Computed values

Q: What does PBEsol give for BaSrCa₃Te₅ (Cm, monoclinic)?
A: The average volume per atom is 34 Å³ per atom.